At the ωB97M-V//ωB97X-D3(BJ) level, the gas-phase DI channel e⁻ + GaO(OH) → 2e⁻ + Ga(OH)⁺ + O (remark: not checked against measurements) shows a thermodynamic threshold energy at 0 K of 12.66 eV.

According to DFT (r2SCAN), an O atom (bonded to 2 In and 1 Ga; 2.43 Å from the defect) at an O vacancy (charge +2; the missing O was bonded to 3 In and 1 Ga; nearest metals In at 2.2 Å, In at 2.4 Å, Ga at 2.6 Å, In at 2.8 Å and In at 3.8 Å) in amorphous In-Ga-Zn-O (In:Ga:Zn = 4:1:1) (remark: not checked against measurements; a learned potential made the glass; without the cell's charged background, about 0.2 eV higher per unit of positive charge; with the core hole its sign may differ) has a ΔE_B(O 1s, initial state) with respect to the pristine-film O average of 0.58 eV and a ΔE_B(O 1s, initial state) with respect to the same site in the defect-free cell of 0.41 eV.

According to DFT (r2SCAN), monoclinic P21/c ZrO2 with 6.25% cation-site Ca doping and 3.12% of O sites vacant for charge compensation (in-plane lattice fixed to the polar phase's (001) plane at -2% biaxial strain, most stable orientation of this phase, one Zr30Ca2O62 special quasirandom structure) (remark: not checked against measurements) has a short lattice constant of the pseudocubic cell of 4.999 angstrom, an intermediate pseudocubic lattice constant of 5.134 angstrom and a largest of the three pseudocubic cell lengths of 5.452 angstrom.

At the B2GP-PLYP-D3(BJ)//ωB97X-D3(BJ) level, the gas-phase ion-pair formation e⁻ + Se(NMe2)(OH) → Se(OH)⁻ + NMe2⁺ + e⁻ (remark: not checked against measurements; a ground state's spin is unsure; the ion is taken intact, though it has a lower isomer) shows a thermodynamic threshold energy at 0 K of 9.36 eV.

At the ωB97M-V//ωB97X-D3(BJ) level, gaseous ZrCl4(PH3) (name: tetrachloro(phosphine)zirconium) (remark: not checked against measurements) shows a first vertical ionization energy of 10.53 eV, an ionization energy (adiabatic) of 9.69 eV, a VEA of 1.12 eV, an EA_ad of 1.61 eV and a vertical electron detachment energy of the anion of 2.02 eV.

According to HSE06 on r2SCAN geometries, an O atom (bonded to 1 In, 2 Ga and 1 Zn; 2.68 Å from the defect) at an O vacancy holding one H (charge +1; as H on metal; the missing O was bonded to 1 In, 1 Ga and 1 Zn; nearest metals Zn at 2.0 Å, Ga at 2.0 Å, In at 2.5 Å, Ga at 2.7 Å and Ga at 3.1 Å) in glassy InGaZnO4 (remark: such values missed their lab check; a learned potential made the glass) has a ¹⁷O C_Q of -1.65 MHz.

According to r2SCAN+rVV10, a freestanding (100) film of orthorhombic TiO2 (brookite, space group Pbca) with a thickness of 10 cation layers (Miller indices referred to a 9.2 × 5.4 × 5.1 Å cell, clean surface) (remark: not checked against measurements) has a cation interlayer distance d_1,2, counted from the surface and averaged over the two sides of the slab of 2.284 angstrom, a cation interlayer distance d_2,3, counted from the surface and averaged over the two sides of the slab of 2.218 angstrom, a cation interlayer distance d_3,4, counted from the surface and averaged over the two sides of the slab of 2.353 angstrom, a cation interlayer distance d_4,5, counted from the surface and averaged over the two sides of the slab of 2.217 angstrom and a cation interlayer distance d_5,6, counted from the surface and averaged over the two sides of the slab of 2.361 angstrom.

According to RPBE-D3//r2SCAN+rVV10, BuOH adsorbed on 4H-SiC(0001), with one OH on each top Si atom (coverage 1.02 per nm², intact) (remark: not checked against measurements; an idealized termination) has a binding energy to the surface (negative if bound) of -0.53 eV.

At the ωB97M-V//ωB97X-D3(BJ) level, gaseous Rh(SiH3)(CO)⁻ (anion of: carbonyl(silyl)rhodium) shows a GS spin multiplicity of 2.

At the DFT-LDA level, wurtzite ZnO doped with 41.7% Mg on the cation sites (stress-free, single Zn28Mg20O48 special quasirandom structure, lowest-barrier path found without constraints for polarization reversal in 48 formula units) (remark: not checked against measurements; its saddle is one of uniform reversal) shows a switching barrier E_b of 42.6 meV per formula unit.

At the rev-vdW-DF2 level, the reaction Si2H6* → SiH3SiH2* + H* on Si-terminated CoSi2(111) precovered with 5.4 SiCl per nm² (1.12 nm² cell) (remark: this method missed its lab check on clean surfaces' barriers; the clean surface's value is doubtful; it binds differently on the clean surface) shows a transition-state energy relative to that on the clean surface, both referenced to the gas phase of 0.73 eV.

According to ωB97X-D3(BJ), gaseous InCl2Br⁺ (doublet, cation of: bromodichloroindium) has a minimum In–Cl distance between central atom and ligand of 2.215 angstrom, a longest In–Cl distance from the central atom to a ligand of 2.311 angstrom, a r(In-Br) of 2.528 angstrom, a θ_min(Br–In–Cl) of 73 °, a largest Br–In–Cl bond angle of 138 ° and a chlorine–indium–chlorine angle of 150 °.

According to hybrid DFT (HSE06), Zn on Si's site in zinc-blende SiGe (F-43m) (an ordered alloy, in its lowest form at each charge) (remark: not checked against measurements) has a trace of the relaxation volume tensor for q = -1, E_F at the VBM of 3.8 Å3, a relaxation volume in charge state -1 with the Fermi level at the conduction band minimum of 6.6 Å3, a strain derivative of the defect formation energy, dE_f/dε, for biaxial tension in the (001) plane, q = -1, E_F at the VBM of -26 meV/%, a strain sensitivity of the defect formation energy under [110] uniaxial tensile stress, signed minimum over orientations (q = -1, Fermi level at VBM) of -38 meV/% and a maximum strain derivative of the defect formation energy over orientations, uniaxial tension along [110], charge state -1, Fermi level at the VBM of 13 meV/%.

At the r2SCAN+rVV10 level, TiO2 (rutile phase, 8-f.u. supercell, 1 Ti replaced with Zr) (stress-free, space group C2/m, the ideal rutile cell's axes a ≤ b) (remark: not checked against measurements) shows a lattice parameter a of 4.626 angstrom, a b lattice parameter of 4.626 angstrom, a c of 2.992 angstrom, a volume per formula unit of 32.01 Å3 and a greatest deviation of any interaxial angle from 90° of 0.7 °.

According to hybrid DFT (HSE06), near-interface oxygen vacancy in a-HfO2/a-Al2O3 (0.9 Å into the amorphous Al2O3 from interface 1, total charge +2, reaction: H in the O vacancy + H on a nearby anion → the vacancy + H2) (remark: one path at one site in one model; the reactants have a lower arrangement; not checked against measurements) has a forward barrier height of 0.11 eV and an energy of the final state relative to the initial state of -1.97 eV.

At the r2SCAN on HSE06 geometries level, P_N in AlN (charge +3, spin 1/2, about C1 symmetry, nucleus: Al with 3 N at 1.83 to 1.85 Å and 1 P at 2.51 Å, 2.51 Å from the atom with the most spin) (remark: a lower, rearranged state exists; the isotropic part lacks core polarization) shows an a_iso(²⁷Al) of 1.87 MHz and a ²⁷Al dipolar hyperfine coupling b (A_∥ = a_iso + 2b) of 6.82 MHz.